Simulation summary

Crystal  System  Theory  Remark  Result
polar orthorhombic (Pca21) ZrO2 with Ba on 6.25% of the cation sites and compensating vacancies on 3.12% of the O sites  (001) film at 0% biaxial strain, one quasi-random Zr30Ba2O62 cell  PBEsol  not checked against measurements  average clamped static dielectric constant 27.4; static dielectric constant perpendicular to the film plane at constant strain 30.3; average high-frequency dielectric constant ε∞ 5.43; κ along the long axis a (static, fixed strain) 24.2; εb at fixed strain (static) 27.7; εcc(0) at fixed strain, c being the polar axis 30.3
Ba-doped m-ZrO2 (P21/c), 3.12 cat% Ba, with 1.56% compensating O vacancies  in-plane cell vectors of the polar phase's (111) plane scaled by +2% biaxial strain, own orientation of lowest energy, one special quasi-random Zr31BaO63 cell  r2SCAN+rVV10  not checked against measurements  average clamped static dielectric constant 21.4; static εzz at fixed strain, z along the film normal, the long axis at about 55° and the twofold axis at about 55° to z, and z within the obtuse angle 22.6; average high-frequency dielectric constant ε∞ 5.00; lowest eigenvalue of the clamped static dielectric tensor 18.3; intermediate principal clamped static permittivity ε^S 22.6; largest eigenvalue of the static dielectric tensor at fixed strain 23.3
Zn-doped m-Hf0.5Zr0.5O2 (P21/c), 3.12 cat% Zn, with 1.56% compensating O vacancies  in-plane cell vectors of the polar phase's (001) plane scaled by -2% biaxial strain, own orientation of lowest energy, one special quasi-random Zr16Hf15ZnO63 cell  r2SCAN+rVV10  not checked against measurements  average clamped static dielectric constant 17.5; static relative permittivity perpendicular to the film plane, strain held fixed, long axis along the normal and twofold axis lying in the plane 15.2; average high-frequency dielectric constant ε∞ 4.73; lowest eigenvalue of the clamped static dielectric tensor 14.9; intermediate principal clamped static permittivity ε^S 18.4; largest eigenvalue of the static dielectric tensor at fixed strain 19.3
ZrO2, polar orthorhombic phase (Pca21)  (011) film, -3% epitaxial strain  r2SCAN+rVV10  not checked against measurements  average clamped static dielectric constant 24.2; static dielectric constant perpendicular to the film plane at constant strain 26.0; average high-frequency dielectric constant ε∞ 5.08; κ along the long axis a (static, fixed strain) 19.7; εb at fixed strain (static) 25.4; εcc(0) at fixed strain, c being the polar axis 27.6
perovskite SrTiO3 with 1 Ba for Sr in 4 formula units  stress-free, space group Pm, pseudocubic axes a ≤ b ≤ c, single domain at 0 K and fixed strain  r2SCAN+rVV10 with PBEsol's Born charges and ε∞  this method missed its lab check; a lower form of the perovskite cell exists; functionals disagree over twofold along one direction; the cell is polar, so this may be a frozen ferroelectric's response; omits the quantum motion that keeps real SrTiO3 non-polar  orientationally averaged static dielectric constant 262; static dielectric constant along a 460; static dielectric constant along b 162; c-axis static dielectric constant 162
Pca21-phase Hf0.5Zr0.5O2 with silicon on 3.12% of its cation sites and charge-uncompensated vacancies on 1.56% of its O sites  stress-free, Zr16Hf15SiO63 SQS supercell, one configuration  PBEsol  not checked against measurements  average clamped static dielectric constant 24.3; average high-frequency dielectric constant ε∞ 5.46; κ along the long axis a (static, fixed strain) 21.6; εb at fixed strain (static) 26.3; εcc(0) at fixed strain, c being the polar axis 25.1
monoclinic P21/c ZrO2 doped with 25% Ti on the cation sites  stress-free, Zr24Ti8O64 SQS supercell, one configuration  r2SCAN  -  average clamped static dielectric constant 25.1; lowest eigenvalue of the clamped static dielectric tensor 18.4; intermediate principal clamped static permittivity ε^S 24.6; largest eigenvalue of the static dielectric tensor at fixed strain 32.2
layered Ruddlesden-Popper perovskite Sr4Ti3O10  (001) film at -1% biaxial strain, space group Cmce, the ideal Ruddlesden-Popper cell's axes a ≤ b, single domain at 0 K and fixed strain  LDA  the same calculation in r2SCAN+rVV10 missed its lab check  orientationally averaged static dielectric constant 83.1; zero-frequency dielectric constant for E ⊥ film plane 40.0; static dielectric constant along a 105; static dielectric constant along b 105; c-axis static dielectric constant 40.0
anatase TiO2 with 1 Sc for Ti and 1 interstitial H in 16 formula units  lowest arrangement found, stress-free, space group Pm, the ideal anatase cell's axes a ≤ b, single domain at 0 K and fixed strain  PBEsol  the same calculation in r2SCAN+rVV10 missed its lab check  orientationally averaged static dielectric constant 51.9; static dielectric constant along a 70.0; static dielectric constant along b 58.6; c-axis static dielectric constant 27.2
P42/nmc tetragonal Hf0.5Zr0.5O2, Sr on 3.12% of cation sites, compensating O vacancies on 1.56% of O sites  in-plane cell vectors of the polar phase's (111) plane scaled by 0% biaxial strain, own orientation of lowest energy, one special quasi-random Zr16Hf15SrO63 cell  PBEsol  the same calculation in r2SCAN+rVV10 missed its lab check  average clamped static dielectric constant 52.1; static permittivity normal to the film at fixed strain, with its fourfold axis at about 55° to the film's normal 54.7; lowest eigenvalue of the clamped static dielectric tensor 22.1; intermediate principal clamped static permittivity ε^S 64.3; largest eigenvalue of the static dielectric tensor at fixed strain 70.1
polar o-Hf0.5Zr0.5O2 with 6.25% of the cations replaced by Gd and 1.56% of the O sites left vacant as compensation  (001) film, in-plane biaxial strain +2%, a single quasi-random Hf15Zr15Gd2O63 configuration  r2SCAN  not checked against measurements  average clamped static dielectric constant 26.6; static dielectric constant perpendicular to the film plane at constant strain 28.2; average high-frequency dielectric constant ε∞ 4.79; κ along the long axis a (static, fixed strain) 21.6; εb at fixed strain (static) 30.0; εcc(0) at fixed strain, c being the polar axis 28.2
polar o-Hf0.5Zr0.5O2 with 6.25% of the cations replaced by Ga and 1.56% of the O sites left vacant as compensation  (111) film, in-plane biaxial strain 0%, a single quasi-random Hf15Zr15Ga2O63 configuration  LDA  not checked against measurements  average clamped static dielectric constant 24.7; static dielectric constant perpendicular to the film plane at constant strain 25.5; average high-frequency dielectric constant ε∞ 5.27; κ along the long axis a (static, fixed strain) 20.5; εb at fixed strain (static) 25.4; εcc(0) at fixed strain, c being the polar axis 28.3
polar o-ZrO2 with 12.5% of the cations replaced by Fe and 3.12% of the O sites left vacant as compensation  stress-free, Zr28Fe4O62 SQS supercell, one configuration  r2SCAN  the polar phase is strongly distorted  average clamped static dielectric constant 28.2; κ along the long axis a (static, fixed strain) 22.0; εb at fixed strain (static) 28.8; εcc(0) at fixed strain, c being the polar axis 33.7
polar orthorhombic ZrO2 (space group 29) with a cation-site Sn fraction of 6.25%  stress-free, Zr30Sn2O64 SQS supercell, one configuration  PBEsol  -  average clamped static dielectric constant 26.2; κ along the long axis a (static, fixed strain) 22.1; εb at fixed strain (static) 28.4; εcc(0) at fixed strain, c being the polar axis 28.3
(Al, Cl) co-doped rutile TiO2 with 1 Al replacing Ti and 1 Cl replacing O in 8 formula units  lowest-energy configuration found, relaxed at zero stress, space group Cm, ideal rutile axes a ≤ b, single domain, clamped, 0 K  PBEsol  the same calculation in r2SCAN+rVV10 missed its lab check; the cell is polar, so this may be a frozen ferroelectric's response; undoped rutile TiO2 comes out much too soft  orientationally averaged static dielectric constant 69.1; static dielectric constant along a 61.9; static dielectric constant along b 61.9; c-axis static dielectric constant 83.4
tetragonal (P42/nmc) HfO2 co-doped with Al on 6.25% and Ce on 3.12% of the cation sites, with compensating vacancies on 1.56% of the O sites  stress-free, Hf29Al2CeO63 SQS supercell, one configuration  r2SCAN  the same calculation in r2SCAN+rVV10 missed its lab check; the tetragonal cell is distorted, and is tetragonal only on average  average clamped static dielectric constant 30.1; lowest eigenvalue of the clamped static dielectric tensor 20.3; intermediate principal clamped static permittivity ε^S 33.1; largest eigenvalue of the static dielectric tensor at fixed strain 36.9
aluminum and vanadium co-doped ZrO2, monoclinic P21/c polymorph, 9.38% and 9.38% of cation sites respectively  stress-free, Zr26Al3V3O64 SQS supercell, one configuration  HSE06  -  average clamped static dielectric constant 21.0; lowest eigenvalue of the clamped static dielectric tensor 16.6; intermediate principal clamped static permittivity ε^S 22.2; largest eigenvalue of the static dielectric tensor at fixed strain 24.1
tetragonal ZrO2 (P42/nmc) whose O sites are 1.56% vacant, uncompensated  in its most stable orientation for a coherent match to the (001) plane of the polar polymorph under -2% biaxial strain, Zr32O63 supercell  r2SCAN  the same calculation in r2SCAN+rVV10 missed its lab check  average clamped static dielectric constant 43.0; out-of-plane static permittivity at fixed strain, fourfold axis in plane 60.1; lowest eigenvalue of the clamped static dielectric tensor 18.3; intermediate principal clamped static permittivity ε^S 50.6; largest eigenvalue of the static dielectric tensor at fixed strain 60.1
monoclinic (P21/c) HfO2 with Mg on 3.12% of the cation sites and compensating vacancies on 1.56% of the O sites  clamped to the polar phase's (001) plane at +1% biaxial strain, in its own lowest orientation, one quasi-random Hf31MgO63 cell  LDA  not checked against measurements  average clamped static dielectric constant 17.7; static relative permittivity perpendicular to the film plane, strain held fixed, long axis along the normal and twofold axis lying in the plane 14.7; average high-frequency dielectric constant ε∞ 4.92; lowest eigenvalue of the clamped static dielectric tensor 14.4; intermediate principal clamped static permittivity ε^S 19.0; largest eigenvalue of the static dielectric tensor at fixed strain 19.6
polar orthorhombic (Pca21) Hf0.5Zr0.5O2 with Gd on 12.5% of the cation sites and compensating vacancies on 3.12% of the O sites  stress-free, one quasi-random Hf14Zr14Gd4O62 cell  r2SCAN+rVV10  -  average clamped static dielectric constant 24.2; κ along the long axis a (static, fixed strain) 20.7; εb at fixed strain (static) 24.3; εcc(0) at fixed strain, c being the polar axis 27.7
monoclinic P21/c ZrO2 doped with 6.25% Ge on the cation sites  in-plane cell vectors of the polar phase's (001) plane scaled by +2% biaxial strain, own orientation of lowest energy, one special quasi-random Zr30Ge2O64 cell  LDA  not checked against measurements  average clamped static dielectric constant 19.5; static relative permittivity perpendicular to the film, strain fixed, long and twofold axes in-plane 21.9; average high-frequency dielectric constant ε∞ 5.24; lowest eigenvalue of the clamped static dielectric tensor 16.7; intermediate principal clamped static permittivity ε^S 19.9; largest eigenvalue of the static dielectric tensor at fixed strain 21.9
rutile-structured TiO2 with Ti-site co-substitution of 1 Ba and 2 Ta per 16-f.u. supercell  configuration: lowest energy found, geometry: stress-free, space group: P1, axes: ideal rutile with a ≤ b, single domain, 0 K, fixed strain  PBEsol  the same calculation in r2SCAN+rVV10 missed its lab check; the rutile cell is partly reconstructed; the rutile cell can't hold a distortion that may lower it; the cell is polar, so this may be a frozen ferroelectric's response; undoped rutile TiO2 comes out much too soft  orientationally averaged static dielectric constant 135; static dielectric constant along a 116; static dielectric constant along b 125; c-axis static dielectric constant 163
monoclinic P21/c ZrO2 doped with 12.5% Ce on the cation sites  in-plane cell vectors of the polar phase's (001) plane scaled by +2% biaxial strain, own orientation of lowest energy, one special quasi-random Zr28Ce4O64 cell  LDA  not checked against measurements  average clamped static dielectric constant 21.1; static relative permittivity perpendicular to the film, strain fixed, long and twofold axes in-plane 23.5; average high-frequency dielectric constant ε∞ 5.53; lowest eigenvalue of the clamped static dielectric tensor 18.6; intermediate principal clamped static permittivity ε^S 21.1; largest eigenvalue of the static dielectric tensor at fixed strain 23.5
Sc,F-codoped monoclinic ZrO2 (P21/c) with Sc on 12.5% of cation sites and F on 6.25% of anion sites  stress-free, Zr28Sc4O60F4 SQS supercell, one configuration  LDA  -  average clamped static dielectric constant 18.3; lowest eigenvalue of the clamped static dielectric tensor 15.6; intermediate principal clamped static permittivity ε^S 19.3; largest eigenvalue of the static dielectric tensor at fixed strain 20.1
tetragonal (P42/nmc) ZrO2 with Ce on 6.25% of the cation sites  clamped to the polar phase's (001) plane at -2% biaxial strain, in its own lowest orientation, one quasi-random Zr30Ce2O64 cell  PBEsol  the same calculation in r2SCAN+rVV10 missed its lab check  average clamped static dielectric constant 40.0; out-of-plane static permittivity at fixed strain, fourfold axis in plane 51.5; lowest eigenvalue of the clamped static dielectric tensor 21.4; intermediate principal clamped static permittivity ε^S 47.1; largest eigenvalue of the static dielectric tensor at fixed strain 51.5
monoclinic (P21/c) HfO2 with Si on 12.5% of the cation sites  stress-free, one quasi-random Hf28Si4O64 cell  r2SCAN  the monoclinic phase is strongly distorted  average clamped static dielectric constant 19.9; lowest eigenvalue of the clamped static dielectric tensor 15.3; intermediate principal clamped static permittivity ε^S 20.2; largest eigenvalue of the static dielectric tensor at fixed strain 24.1
Al-doped m-HfO2 (P21/c), 6.25 cat% Al, with 1.56% compensating O vacancies  in-plane cell vectors of the polar phase's (001) plane scaled by +1% biaxial strain, own orientation of lowest energy, one special quasi-random Hf30Al2O63 cell  r2SCAN  not checked against measurements  average clamped static dielectric constant 17.1; static relative permittivity perpendicular to the film, strain fixed, long and twofold axes in-plane 19.8; average high-frequency dielectric constant ε∞ 4.44; lowest eigenvalue of the clamped static dielectric tensor 14.4; intermediate principal clamped static permittivity ε^S 17.0; largest eigenvalue of the static dielectric tensor at fixed strain 20.0
Bi-doped m-ZrO2 (P21/c), 12.5 cat% Bi, with 3.12% compensating O vacancies  stress-free, Zr28Bi4O62 SQS supercell, one configuration  PBEsol  -  average clamped static dielectric constant 22.5; lowest eigenvalue of the clamped static dielectric tensor 19.0; intermediate principal clamped static permittivity ε^S 22.8; largest eigenvalue of the static dielectric tensor at fixed strain 25.6
polar orthorhombic (Pca21) ZrO2 with Y on 6.25% of the cation sites, compensating vacancies on 1.56% of the O sites and uncompensated vacancies on 1.56% of the O sites  stress-free, one quasi-random Zr30Y2O62 cell  LDA  not checked against measurements  average clamped static dielectric constant 26.1; average high-frequency dielectric constant ε∞ 5.67; κ along the long axis a (static, fixed strain) 21.4; εb at fixed strain (static) 26.8; εcc(0) at fixed strain, c being the polar axis 30.1
Sr-doped m-Hf0.5Zr0.5O2 (P21/c), 6.25 cat% Sr, with 3.12% compensating O vacancies  stress-free, Hf15Zr15Sr2O62 SQS supercell, one configuration  HSE06  -  average clamped static dielectric constant 18.4; lowest eigenvalue of the clamped static dielectric tensor 15.9; intermediate principal clamped static permittivity ε^S 19.4; largest eigenvalue of the static dielectric tensor at fixed strain 20.0
P42/nmc tetragonal Hf0.5Zr0.5O2, Ba on 6.25% of cation sites, compensating O vacancies on 3.12% of O sites  in-plane cell vectors of the polar phase's (001) plane scaled by -2% biaxial strain, own orientation of lowest energy, one special quasi-random Hf15Zr15Ba2O62 cell  r2SCAN  the same calculation in r2SCAN+rVV10 missed its lab check; the tetragonal cell is distorted, and is tetragonal only on average  average clamped static dielectric constant 27.3; out-of-plane static dielectric constant at fixed strain, with the fourfold axis along the film normal 23.5; lowest eigenvalue of the clamped static dielectric tensor 23.0; intermediate principal clamped static permittivity ε^S 28.3; largest eigenvalue of the static dielectric tensor at fixed strain 30.5
perovskite-type SrTiO3 in which hafnium replaces 1 of the titanium atoms in 4 formula units  (001) film biaxially strained by +2%, space group P1, axes apc ≤ bpc, single-domain state at 0 K, mechanically clamped  PBEsol  the same calculation in r2SCAN+rVV10 missed its lab check; for one orientation of the dopants; the cell is polar, so this may be a frozen ferroelectric's response; omits the quantum motion that keeps real SrTiO3 non-polar  orientationally averaged static dielectric constant 64.8; zero-frequency dielectric constant for E ⊥ film plane 77.6; static dielectric constant along a 56.4; static dielectric constant along b 60.3; c-axis static dielectric constant 77.6